Computed values

Within r2SCAN+rVV10, a film of Cu (110) [Fm3̄m] on ZnSnSb₂ (110) [I4̄2d] is found to have a minimum distance across the interface d_min of 2.51 angstrom and a potential step due to the interface dipole of 0.0172 eV. a film of Ca₄Bi₂O (001) [I4/mmm] on Bi₂Al₄O₉ (100) [Pbam], lattice match 2 was studied in r2SCAN+rVV10, where its interface separation energy equals 0.973 J/m², its minimum distance across the interface d_min equals 2.14 angstrom and its potential step due to the interface dipole equals 1.40 eV. Within r2SCAN+rVV10, a film of Li (100) [Im3̄m] on Nb₃Al₂C (100) [P4₁32] is found to have an interface separation energy of 2.27 J/m², a minimum distance across the interface d_min of 2.07 angstrom and a work function of Li minus that of Nb₃Al₂C of -1.10 eV. a WSi₂N₄/MgPSe₃ van der Waals heterostructure was studied in HSE06 with r2SCAN's spin-orbit shift, where its theoretical energy gap of MgPSe₃ equals 3.04 eV and its theoretical energy gap of WSi₂N₄ equals 2.73 eV. Within r2SCAN+rVV10, a film of TiAl₃ (001) [I4/mmm] on La₃TaO₇ (001) [Cmcm], lattice match 2 (remark: this method failed a lab check: work of separation) is found to have an interface separation energy of 1.96 J/m². Within r2SCAN meta-GGA, a film of Re₃Ti on ZrO₂ (remark: a learned potential made the glass) is found to have a separated-electrode WF of 3.84 eV and an unrelaxed W_sep of 3.64 J/m². Within r2SCAN+rVV10, a film of NiAl (110) [Pm3̄m] on LaMg (110) [Pm3̄m] is found to have an interface separation energy of 2.45 J/m², a minimum distance across the interface d_min of 2.69 angstrom and a work function of NiAl minus that of LaMg of 1.45 eV. Within HSE06 + spin-orbit coupling, the Al₀.₃₇₅Ga₀.₆₂₅As₀.₅₆₂₅P₀.₄₃₇₅/Al₀.₁₈₇₅Ga₀.₈₁₂₅As₀.₁₂₅P₀.₈₇₅ heterojunction, pseudomorphic on GaAs(001) is found to have a conduction band offset Ec(Al₀.₁₈₇₅Ga₀.₈₁₂₅As₀.₁₂₅P₀.₈₇₅) − Ec(Al₀.₃₇₅Ga₀.₆₂₅As₀.₅₆₂₅P₀.₄₃₇₅) of -0.174 eV, a valence band offset Ev(Al₀.₃₇₅Ga₀.₆₂₅As₀.₅₆₂₅P₀.₄₃₇₅) − Ev(Al₀.₁₈₇₅Ga₀.₈₁₂₅As₀.₁₂₅P₀.₈₇₅) of 0.00646 eV, a theoretical energy gap of Al₀.₃₇₅Ga₀.₆₂₅As₀.₅₆₂₅P₀.₄₃₇₅ of 1.86 eV and a theoretical energy gap of Al₀.₁₈₇₅Ga₀.₈₁₂₅As₀.₁₂₅P₀.₈₇₅ of 1.69 eV.